{"formula": "GeLiMn2", "sg": "#216", "xc": "r2SCAN meta-GGA", "spin polarisation of the current along its most favourable direction [%]": 0.0, "maximal altermagnetic spin-splitting energy [eV]": 0.00, "average altermagnetic (AM) splitting of opposite-spin bands [eV]": 0.000}
{"formula": "Cl2Cu", "sg": "#14", "xc": "r2SCAN meta-GGA", "spin polarisation of the current along its most favourable direction [%]": 0.0, "maximal altermagnetic spin-splitting energy [eV]": 0.00, "average altermagnetic (AM) splitting of opposite-spin bands [eV]": 0.000, "energy of the lowest non-altermagnetic order relative to the lowest altermagnetic order [meV per magnetic atom]": -24.3}
{"formula": "beta-Cl4Re", "sg": "#13", "xc": "r²SCAN+rVV10", "spin polarisation of the current along its most favourable direction [%]": 0.0, "maximal altermagnetic spin-splitting energy [eV]": 0.00, "average altermagnetic (AM) splitting of opposite-spin bands [eV]": 0.000, "energy of the lowest non-altermagnetic order relative to the lowest altermagnetic order [meV per magnetic atom]": -5.9}
{"formula": "MnO2Rb", "sg": "#62", "xc": "r2SCAN meta-GGA", "spin polarisation of the current along its most favourable direction [%]": 0.0, "maximal altermagnetic spin-splitting energy [eV]": 0.00, "average altermagnetic (AM) splitting of opposite-spin bands [eV]": 0.000, "energy of the lowest non-altermagnetic order relative to the lowest altermagnetic order [meV per magnetic atom]": -68.3}
{"formula": "NiAs-type CoS", "xc": "r2SCAN meta-GGA", "spin polarisation of the current along its most favourable direction [%]": 0.0, "maximal altermagnetic spin-splitting energy [eV]": 0.00, "average altermagnetic (AM) splitting of opposite-spin bands [eV]": 0.000, "energy of the lowest non-altermagnetic order relative to the lowest altermagnetic order [meV per magnetic atom]": -150.7}
{"formula": "Cl2ORh", "sg": "#132", "xc": "r²SCAN+rVV10", "spin polarisation of the current along its most favourable direction [%]": 99, "maximal altermagnetic spin-splitting energy [eV]": 0.89, "average altermagnetic (AM) splitting of opposite-spin bands [eV]": 0.182, "energy of the lowest non-altermagnetic order relative to the lowest altermagnetic order [meV per magnetic atom]": 0.0}
{"formula": "CrF5Ti", "sg": "#15", "xc": "r²SCAN+U", "spin polarisation of the current along its most favourable direction [%]": 0.0, "maximal altermagnetic spin-splitting energy [eV]": 0.00, "average altermagnetic (AM) splitting of opposite-spin bands [eV]": 0.000, "energy of the lowest non-altermagnetic order relative to the lowest altermagnetic order [meV per magnetic atom]": -3.6}
{"formula": "AsMn2PoRb", "sg": "#129", "xc": "r2SCAN meta-GGA", "spin polarisation of the current along its most favourable direction [%]": 0.0, "maximal altermagnetic spin-splitting energy [eV]": 0.00, "average altermagnetic (AM) splitting of opposite-spin bands [eV]": 0.000}
{"formula": "Ni2Se3", "sg": "#36", "xc": "r2SCAN meta-GGA", "spin polarisation of the current along its most favourable direction [%]": 5, "maximal altermagnetic spin-splitting energy [eV]": 0.19, "average altermagnetic (AM) splitting of opposite-spin bands [eV]": 0.025, "energy of the lowest non-altermagnetic order relative to the lowest altermagnetic order [meV per magnetic atom]": 0.2}
{"formula": "CrF5Mn", "sg": "#15", "xc": "r²SCAN+U", "spin polarisation of the current along its most favourable direction [%]": 0.0, "maximal altermagnetic spin-splitting energy [eV]": 0.00, "average altermagnetic (AM) splitting of opposite-spin bands [eV]": 0.000, "energy of the lowest non-altermagnetic order relative to the lowest altermagnetic order [meV per magnetic atom]": -1.9}
{"formula": "F12Fe2Li3Ni", "sg": "#109", "xc": "r²SCAN+U", "spin polarisation of the current along its most favourable direction [%]": 0.0, "maximal altermagnetic spin-splitting energy [eV]": 0.00, "average altermagnetic (AM) splitting of opposite-spin bands [eV]": 0.000, "energy of the lowest non-altermagnetic order relative to the lowest altermagnetic order [meV per magnetic atom]": -2.8}
{"formula": "CoO4Ru", "sg": "#109", "xc": "r²SCAN+U", "spin polarisation of the current along its most favourable direction [%]": 0.0, "maximal altermagnetic spin-splitting energy [eV]": 0.00, "average altermagnetic (AM) splitting of opposite-spin bands [eV]": 0.000, "energy of the lowest non-altermagnetic order relative to the lowest altermagnetic order [meV per magnetic atom]": -496.3}